Mg5Zr3 (I4/mmm, #139) | DFT (PBEsol) | enthalpy of formation: 0.1 eV per atom
NiSn4 (P3121) | BEEF-vdW | near-Fermi-level density of states (DOS, window half-width ≈ 0.4 eV): 0.480 states/eV per atom
rock-salt BaS (Fm-3m), +2.4% biaxial strain in the (111) plane, other dimensions held | DFT (PBEsol) | mean nearest-neighbor separation: 3.222 Å | minimum distance from S to its nearest neighbors: 3.222 Å | distance from S to its farthest first-shell neighbor: 3.222 Å
C6F8O4 (P-1, #2) | HSE06+D3 | calculated band gap: 4.4 eV